TiRuPtCu in Pmmm / r²SCAN / ε″ (interband, 3 eV) 25 / ε″ (interband, 5 eV) 8.2
CaYZnGa in F-43m / r²SCAN / ε″ (interband, 0.5 eV) 48 / ε″ (interband, 0.75 eV) 68 / ε″ (interband, 1 eV) 21 / ε″ (interband, 1.25 eV) 10 / ε″ (interband, 1.5 eV) 7.6 / ε″ (interband, 2 eV) 21
AuAs2Te in #10 / r²SCAN / ε″ (interband, 3 eV) 9.0 / ε″ (interband, 5 eV) 3.9
Sr2CuAuAs2 in #187 / r²SCAN / ε″ (interband, 3 eV) 10 / ε″ (interband, 5 eV) 6.2
MoRhIr2 in Amm2 / r²SCAN / ε″ (interband, 0.5 eV) 76 / ε″ (interband, 0.75 eV) 64 / ε″ (interband, 1 eV) 48 / ε″ (interband, 1.25 eV) 41 / ε″ (interband, 1.5 eV) 41 / ε″ (interband, 2 eV) 46
VNiRhGa in I-4m2 / r²SCAN / ε″ (interband, 0.5 eV) 54 / ε″ (interband, 0.75 eV) 51 / ε″ (interband, 1 eV) 37 / ε″ (interband, 1.25 eV) 28 / ε″ (interband, 1.5 eV) 22 / ε″ (interband, 2 eV) 30
Sc2TiIr3 in #123 / r²SCAN / ε″ (interband, 0.5 eV) 34 / ε″ (interband, 0.75 eV) 28 / ε″ (interband, 1 eV) 26 / ε″ (interband, 1.25 eV) 27 / ε″ (interband, 1.5 eV) 31 / ε″ (interband, 2 eV) 19
CeMo2Si2C in #123 / r²SCAN / ε″ (interband, 0.5 eV) 68 / ε″ (interband, 0.75 eV) 47 / ε″ (interband, 1 eV) 36 / ε″ (interband, 1.25 eV) 29 / ε″ (interband, 1.5 eV) 24 / ε″ (interband, 2 eV) 21
Heusler Ru2HfSn in Fm-3m / r²SCAN / ε″ (interband, 0.5 eV) 9.5 / ε″ (interband, 0.75 eV) 8.2 / ε″ (interband, 1 eV) 7.7 / ε″ (interband, 1.25 eV) 11 / ε″ (interband, 1.5 eV) 19 / ε″ (interband, 2 eV) 24
SrScPt2Zn in #119 / r²SCAN / ε″ (interband, 0.5 eV) 45 / ε″ (interband, 0.75 eV) 32 / ε″ (interband, 1 eV) 24 / ε″ (interband, 1.25 eV) 18 / ε″ (interband, 1.5 eV) 18 / ε″ (interband, 2 eV) 11
Sc3Rh4Ga in #166 / r²SCAN / ε″ (interband, 0.5 eV) 96 / ε″ (interband, 0.75 eV) 75 / ε″ (interband, 1 eV) 55 / ε″ (interband, 1.25 eV) 26 / ε″ (interband, 1.5 eV) 19 / ε″ (interband, 2 eV) 13
Ni2PdTe3 in P21/m / r²SCAN+rVV10 / ε″ (interband, 0.5 eV) 77 / ε″ (interband, 0.75 eV) 53 / ε″ (interband, 1 eV) 36 / ε″ (interband, 1.25 eV) 26 / ε″ (interband, 1.5 eV) 21 / ε″ (interband, 2 eV) 12
La2Au3Zn in #69 / r²SCAN / ε″ (interband, 3 eV) 4.6 / ε″ (interband, 5 eV) 6.5
Pd3HgH in #221 / r²SCAN / ε″ (interband, 3 eV) 10 / ε″ (interband, 5 eV) 4.3
Sr2NiPd3Ge4 in #115 / r²SCAN / ε″ (interband, 3 eV) 5.6 / ε″ (interband, 5 eV) 6.9
TiNbPd14 in P4/mmm / r²SCAN / ε″ (interband, 3 eV) 18 / ε″ (interband, 5 eV) 5.4
Fe2Ni9Al in #123 / r²SCAN / ε″ (interband, 3 eV) 14 / ε″ (interband, 5 eV) 5.4
Ni2PdAs in Cmcm / r²SCAN / ε″ (interband, 0.5 eV) 49 / ε″ (interband, 0.75 eV) 47 / ε″ (interband, 1 eV) 36 / ε″ (interband, 1.25 eV) 30 / ε″ (interband, 1.5 eV) 25 / ε″ (interband, 2 eV) 16
Ti4ZnSnN2 in P-6m2 / r²SCAN / ε″ (interband, 3 eV) 12 / ε″ (interband, 5 eV) 12
La2ScAu3Al4 in #115 / r²SCAN / ε″ (interband, 3 eV) 10 / ε″ (interband, 5 eV) 7.8
Mg2CuGe2 in #12 / r²SCAN / ε″ (interband, 0.5 eV) 18 / ε″ (interband, 0.75 eV) 14 / ε″ (interband, 1 eV) 12 / ε″ (interband, 1.25 eV) 15 / ε″ (interband, 1.5 eV) 18 / ε″ (interband, 2 eV) 24
Pd12AuSn3 in P4/mmm / r²SCAN / ε″ (interband, 3 eV) 11 / ε″ (interband, 5 eV) 5.6
Sc3AgAl3Si2 in #189 / r²SCAN / ε″ (interband, 3 eV) 14 / ε″ (interband, 5 eV) 9.4
VMnFe2 in #123 / r²SCAN / ε″ (interband, 3 eV) 20 / ε″ (interband, 5 eV) 9.2
W2N in #194 / r²SCAN / ε″ (interband, 0.5 eV) 14 / ε″ (interband, 0.75 eV) 13 / ε″ (interband, 1 eV) 14 / ε″ (interband, 1.25 eV) 15 / ε″ (interband, 1.5 eV) 14 / ε″ (interband, 2 eV) 18
CaMgAuAl in #12 / r²SCAN / ε″ (interband, 0.5 eV) 74 / ε″ (interband, 0.75 eV) 49 / ε″ (interband, 1 eV) 32 / ε″ (interband, 1.25 eV) 25 / ε″ (interband, 1.5 eV) 23 / ε″ (interband, 2 eV) 16
La4Ni2N in #12 / r²SCAN / ε″ (interband, 3 eV) 11 / ε″ (interband, 5 eV) 6.6
TiMo7 in #166 / r²SCAN / ε″ (interband, 3 eV) 23 / ε″ (interband, 5 eV) 18
Y2Ni2Te in #187 / r²SCAN / ε″ (interband, 0.5 eV) 9.9 / ε″ (interband, 0.75 eV) 13 / ε″ (interband, 1 eV) 19 / ε″ (interband, 1.25 eV) 24 / ε″ (interband, 1.5 eV) 19 / ε″ (interband, 2 eV) 12
Y2IrSn in #123 / r²SCAN / ε″ (interband, 3 eV) 14 / ε″ (interband, 5 eV) 10
CaNi2Al in #59 / r²SCAN / ε″ (interband, 3 eV) 9.1 / ε″ (interband, 5 eV) 3.1
TaNiPd6 in #139 / r²SCAN / ε″ (interband, 3 eV) 16 / ε″ (interband, 5 eV) 6.6